Computed values

- amorphous SiO2 of low density, one Xe atom: transition-state theory on rev-vdW-DF2 on r2SCAN+rVV10 geometries (remark: not checked against measurements; the glass is a bond-switching model; uncertain by an order of magnitude or more; a real film may be far more permeable; in some cells the top is approximate, as no saddle converged) log10 of the permeability in mol/(m s Pa) (dilute gas, 200 °C, median over 5 cells) -19.7, log10 of the permeability in mol/(m s Pa) (dilute gas, 400 °C, median over 5 cells) -18.0, log10 of the permeability in mol/(m s Pa) (dilute gas, 900 °C, median over 5 cells) -16.3
- hydrogenated amorphous silicon carbonitride (SiCN:H) with 39% H (modelled as Si36N22C28H54), one Kr atom, at one cell's bottleneck, centred 1.69 Å from the nearest atom of the undisturbed glass, closest contact Kr to H 2.72 Å: transition-state theory on r2SCAN+rVV10 (remark: not checked against measurements; the glass is a bond-switching model; uncertain by an order of magnitude or more; a real film may be far more permeable) log10 of the permeability in mol/(m s Pa) (that cell's, dilute gas, 25 °C) -19.3, log10 of the permeability in mol/(m s Pa) (that cell's, dilute gas, 200 °C) -17.3, log10 of the permeability in mol/(m s Pa) (that cell's, dilute gas, 400 °C) -16.3
- F-doped silicon oxide (SiOF) with 7 at.% F (amorphous Si₃₆F₈O₆₈ model), one HF molecule: transition-state theory on PBE0-D3(BJ) on r2SCAN+rVV10 geometries (remark: not checked against measurements; the glass is a bond-switching model; uncertain by an order of magnitude or more; a real film may be far more permeable; in some cells the gas only turns or shifts at the saddle) log10 of the permeability in mol/(m s Pa) (dilute gas, 200 °C, median over 5 cells) -15.5, log10 of the permeability in mol/(m s Pa) (dilute gas, 400 °C, median over 5 cells) -15.3, log10 of the permeability in mol/(m s Pa) (dilute gas, 900 °C, median over 5 cells) -14.9
- a-Si:H with 10 at.% H (H₁₂Si₁₀₈ model), one triplet O2 molecule: transition-state theory on PBE0-D3(BJ) on r2SCAN+rVV10 geometries (remark: not checked against measurements; a learned potential made the glass; the search can miss sites where the gas takes an electron or reacts; for the intact gas, which may also react with the glass; may be too low, as a cell with no path isn't counted; uncertain by an order of magnitude or more; a real film may be far more permeable; in some cells the gas reacts beyond the saddle, or another electronic state may be lower) log10 of the permeability in mol/(m s Pa) (dilute gas, 25 °C, median from one cell) -39.4, log10 of the permeability in mol/(m s Pa) (dilute gas, 200 °C, median from one cell) -30.4, log10 of the permeability in mol/(m s Pa) (dilute gas, 400 °C, median from one cell) -25.8
- C₉₆H₅₄ model of a-C:H at 36 at% H, one CO2 molecule: transition-state theory on r2SCAN on r2SCAN+rVV10 geometries (remark: not checked against measurements; the glass is a bond-switching model; for the intact gas, which may also react with the glass; uncertain by an order of magnitude or more; a real film may be far more permeable) log10 of the permeability in mol/(m s Pa) (dilute gas, 200 °C, median over 5 cells) -40.7, log10 of the permeability in mol/(m s Pa) (dilute gas, 400 °C, median over 5 cells) -33.4
- glassy Si₄O₅N₂, one Ne atom, bottleneck geometry for a single cell: centre to nearest atom of the empty glass 2.07 Å, ring composition 6 Si, 1 N and 5 O, shortest guest–glass separation Ne···O 2.35 Å: transition-state theory on r2SCAN+rVV10 (remark: not checked against measurements; a learned potential made the glass; uncertain by an order of magnitude or more; a real film may be far more permeable) log10 of the permeability in mol/(m s Pa) (that cell's, dilute gas, 25 °C) -24.9, log10 of the permeability in mol/(m s Pa) (that cell's, dilute gas, 200 °C) -20.7, log10 of the permeability in mol/(m s Pa) (that cell's, dilute gas, 400 °C) -18.5, log10 of the permeability in mol/(m s Pa) (that cell's, dilute gas, 900 °C) -16.3
- porous OSG (SiCOH) with CH3/Si = 2/3 (Si₂₇C₁₈O₄₅H₅₄ cell), one Kr atom, at one supercell's bottleneck, with a closest Kr–H contact of 2.92 Å and its centre 2.56 Å from the nearest atom of the empty host: transition-state theory on r2SCAN+rVV10 (remark: not checked against measurements; the glass is a bond-switching model; uncertain by an order of magnitude or more; a real film may be far more permeable) log10 of the permeability in mol/(m s Pa) (that cell's, dilute gas, 25 °C) -12.2, log10 of the permeability in mol/(m s Pa) (that cell's, dilute gas, 200 °C) -12.7, log10 of the permeability in mol/(m s Pa) (that cell's, dilute gas, 400 °C) -13.0
- BPSG with an atomic ratio B:P:Si = 3:2:14 (modeled as Si₂₈B₆P₄O₇₅), one Cl2 molecule: transition-state theory on rev-vdW-DF2 on r2SCAN+rVV10 geometries (remark: not checked against measurements; the glass is a bond-switching model; uncertain by an order of magnitude or more; a real film may be far more permeable; in some cells a lower path may be missing) log10 of the permeability in mol/(m s Pa) (dilute gas, 200 °C, median over 5 cells) -31.3, log10 of the permeability in mol/(m s Pa) (dilute gas, 400 °C, median over 5 cells) -26.7, log10 of the permeability in mol/(m s Pa) (dilute gas, 900 °C, median over 5 cells) -22.0
- amorphous SiOC (9 at.% C, no H, modeled as Si₄₂C₁₀O₆₄), one Ar atom, bottleneck geometry for a single cell: centre to nearest atom of the empty glass 1.79 Å, ring composition 6 Si, 1 C and 5 O, shortest guest–glass separation Ar···O 2.44 Å: transition-state theory on r2SCAN+rVV10 (remark: not checked against measurements; the glass is a bond-switching model; may hold only below about 10^5 Pa; uncertain by an order of magnitude or more; a real film may be far more permeable) log10 of the permeability in mol/(m s Pa) (that cell's, dilute gas, 25 °C) -66.7
- glassy Al₂SiO₅, one Ar atom, bottleneck geometry for a single cell: centre to nearest atom of the empty glass 1.62 Å, ring composition 3 Al, 3 Si and 6 O, shortest guest–glass separation Ar···O 2.43 Å: transition-state theory on r2SCAN+rVV10 (remark: not checked against measurements; a learned potential made the glass; bonds of the glass change; uncertain by an order of magnitude or more; a real film may be far more permeable) log10 of the permeability in mol/(m s Pa) (that cell's, dilute gas, 25 °C) -64.2, log10 of the permeability in mol/(m s Pa) (that cell's, dilute gas, 200 °C) -45.8, log10 of the permeability in mol/(m s Pa) (that cell's, dilute gas, 400 °C) -36.5, log10 of the permeability in mol/(m s Pa) (that cell's, dilute gas, 900 °C) -27.0
- amorphous SiBCN with 8 at.% H (Si₂₈B₂₄N₅₄C₈H₁₀ model), one CO molecule: transition-state theory on r2SCAN+rVV10 (remark: not checked against measurements; the glass is a bond-switching model; may hold only below about 10^4 Pa; for the intact gas, which may also react with the glass; may be too low, as a cell with no path isn't counted; uncertain by an order of magnitude or more; a real film may be far more permeable) log10 of the permeability in mol/(m s Pa) (dilute gas, 25 °C, median over 4 cells) -32.4
- amorphous Nb2O5, one H2 molecule, at one cell's bottleneck, in a ring of 5 Nb and 5 O atoms, centred 1.75 Å from the nearest atom of the undisturbed glass, closest contact H to O 2.12 Å: transition-state theory on r2SCAN+rVV10 (remark: not checked against measurements; a learned potential made the glass; uncertain by an order of magnitude or more; a real film may be far more permeable) log10 of the permeability in mol/(m s Pa) (that cell's, dilute gas, 25 °C) -31.9, log10 of the permeability in mol/(m s Pa) (that cell's, dilute gas, 200 °C) -25.0, log10 of the permeability in mol/(m s Pa) (that cell's, dilute gas, 400 °C) -21.5
- organosilicate glass (SiCOH) with CH2 as a quarter of its bridges (modelled as Si32C16O48H32), one Cl2 molecule, at one cell's bottleneck, in a ring of 8 Si, 1 C and 7 O atoms, centred 1.9 Å from the nearest atom of the undisturbed glass, closest contact Cl to H 2.37 Å: transition-state theory on r2SCAN+rVV10 (remark: not checked against measurements; the glass is a bond-switching model; may hold only below about 10^4 Pa; for the intact gas, which may also react with the glass; one of the path's saddles is unconfirmed, so the barrier may be too low; uncertain by an order of magnitude or more; a real film may be far more permeable) log10 of the permeability in mol/(m s Pa) (that cell's, dilute gas, 25 °C) -82.6
- amorphous SiOCN with 11% H (modelled as Si40O40N18C10H14), one CH4 molecule, at one cell's bottleneck, in a ring of 8 Si, 1 C, 2 N and 5 O atoms, centred 2.04 Å from the nearest atom of the undisturbed glass, closest contact H to H 1.89 Å: transition-state theory on r2SCAN+rVV10 (remark: not checked against measurements; the glass is a bond-switching model; uncertain by an order of magnitude or more; a real film may be far more permeable) log10 of the permeability in mol/(m s Pa) (that cell's, dilute gas, 200 °C) -22.1, log10 of the permeability in mol/(m s Pa) (that cell's, dilute gas, 400 °C) -20.0
- glassy InGaZnO₄, one H2O molecule: transition-state theory on PBE0-D3(BJ) on r2SCAN+rVV10 geometries (remark: not checked against measurements; a learned potential made the glass; for the intact gas, which may also react with the glass; may be too low, as a cell with no path isn't counted; uncertain by an order of magnitude or more; a real film may be far more permeable; in some cells the gas reacts beyond the saddle) log10 of the permeability in mol/(m s Pa) (dilute gas, 25 °C, median from one cell) -62.9, log10 of the permeability in mol/(m s Pa) (dilute gas, 200 °C, median from one cell) -45.6, log10 of the permeability in mol/(m s Pa) (dilute gas, 400 °C, median from one cell) -36.9
- Si₄₄O₆₆ model of amorphous SiOₓ with x = 1.5, one H2O molecule: transition-state theory on PBE0-D3(BJ) on r2SCAN+rVV10 geometries (remark: not checked against measurements; the glass is a bond-switching model; uncertain by an order of magnitude or more; a real film may be far more permeable) log10 of the permeability in mol/(m s Pa) (dilute gas, 200 °C, median over 5 cells) -20.2, log10 of the permeability in mol/(m s Pa) (dilute gas, 400 °C, median over 5 cells) -18.9, log10 of the permeability in mol/(m s Pa) (dilute gas, 900 °C, median over 5 cells) -17.5
- carbon-doped oxide (SiCOH) with one CH3 for every three Si (amorphous Si₃₀C₁₀O₅₅H₃₀ model), one Xe atom, at one supercell's bottleneck, with a closest Xe–H contact of 2.93 Å and its centre 1.43 Å from the nearest atom of the empty host: transition-state theory on r2SCAN+rVV10 (remark: not checked against measurements; the glass is a bond-switching model; the top is approximate, as no saddle converged; uncertain by an order of magnitude or more; a real film may be far more permeable) log10 of the permeability in mol/(m s Pa) (that cell's, dilute gas, 25 °C) -17.2, log10 of the permeability in mol/(m s Pa) (that cell's, dilute gas, 200 °C) -16.0, log10 of the permeability in mol/(m s Pa) (that cell's, dilute gas, 400 °C) -15.3
- hydrogenated amorphous silicon carbide (SiC:H) with 42% H (modelled as Si40C44H60), one CH4 molecule: transition-state theory on r2SCAN+rVV10 (remark: not checked against measurements; the glass is a bond-switching model; uncertain by an order of magnitude or more; a real film may be far more permeable; in some cells a lower path may be missing) log10 of the permeability in mol/(m s Pa) (dilute gas, 25 °C, median over 5 cells) -59.9, log10 of the permeability in mol/(m s Pa) (dilute gas, 200 °C, median over 5 cells) -43.5, log10 of the permeability in mol/(m s Pa) (dilute gas, 400 °C, median over 5 cells) -35.1
- hydrogenated amorphous silicon nitride (SiN:H) with 20% H (modelled as Si44N62H26), one H2O molecule, at one cell's bottleneck, in a ring of 9 Si and 9 N atoms, centred 1.4 Å from the nearest atom of the undisturbed glass, closest contact H to N 1.49 Å: transition-state theory on r2SCAN+rVV10 (remark: not checked against measurements; the glass is a bond-switching model; for the intact gas, which may also react with the glass; uncertain by an order of magnitude or more; a real film may be far more permeable) log10 of the permeability in mol/(m s Pa) (that cell's, dilute gas, 200 °C) -26.8, log10 of the permeability in mol/(m s Pa) (that cell's, dilute gas, 400 °C) -23.6
- amorphous phosphosilicate with a 1:8 phosphorus-to-silicon atom ratio (represented by Si₃₂P₄O₇₄), one H2O molecule, bottleneck geometry for a single cell: centre to nearest atom of the empty glass 2.13 Å, ring composition 7 Si, 2 P and 9 O, shortest guest–glass separation H···O 1.72 Å: transition-state theory on r2SCAN+rVV10 (remark: not checked against measurements; the glass is a bond-switching model; uncertain by an order of magnitude or more; a real film may be far more permeable) log10 of the permeability in mol/(m s Pa) (that cell's, dilute gas, 200 °C) -16.1, log10 of the permeability in mol/(m s Pa) (that cell's, dilute gas, 400 °C) -15.8, log10 of the permeability in mol/(m s Pa) (that cell's, dilute gas, 900 °C) -15.5
- amorphous SiO2 with one OH group to six Si (modelled as Si36O75H6), one NH3 molecule, at one cell's bottleneck, in a ring of 10 Si and 10 O atoms, centred 2.37 Å from the nearest atom of the undisturbed glass, closest contact H to O 1.88 Å: transition-state theory on r2SCAN+rVV10 (remark: not checked against measurements; the glass is a bond-switching model; may hold only below about 10^-1 Pa; a lower path may be missing; uncertain by an order of magnitude or more; a real film may be far more permeable) log10 of the permeability in mol/(m s Pa) (that cell's, dilute gas, 25 °C) -20.2